trigonal YSc2S3 in P-3m1, neutral missing Y atom (v_Y), 24-atom cell
functional: DFT (LDA)
electronic DOS in a window of about ±0.4 eV centered on the Fermi energy: 0.446 states/eV per atom